Ba3Lu4O9 (R3), +1.5% axial strain along [1-100] at fixed cross-section by DFT (r2SCAN) (remark: without LO-TO splitting) -> ω_max(Γ) 672 1/cm
Ba2As (I4/mmm) by DFT (r2SCAN) (remark: without LO-TO splitting) -> ω_max(Γ) 139 1/cm
HgZn2SeTe2 (Imm2), [010] axis strained uniaxially by -0.5% by DFT (r2SCAN) (remark: without LO-TO splitting) -> ω_max(Γ) 194 1/cm
CoNiCuAl2 (P3m1), +4.5% shear strain between [0001] and [1-100] by PET-OMat-S (machine-learned potential) (remark: without LO-TO splitting) -> ω_max(Γ) 398 1/cm
CaGa2SiN4 (I-42m), under 3 GPa pressure by DFT (PBEsol) (remark: without LO-TO splitting) -> ω_max(Γ) 843 1/cm
Ti3Sn (Pm-3m), -0.8% biaxial strain in the (001) plane by DFT (r2SCAN) (remark: without LO-TO splitting) -> ω_max(Γ) 255 1/cm
ZnZrF6 (zinc fluorozirconate) (R-3), [0001] axis strained uniaxially by -0.8% by DFT (PBEsol) (remark: without LO-TO splitting) -> ω_max(Γ) 654 1/cm
In5PBi2Sb2 (C2/m) by DFT (PBEsol) (remark: without LO-TO splitting) -> ω_max(Γ) 216 1/cm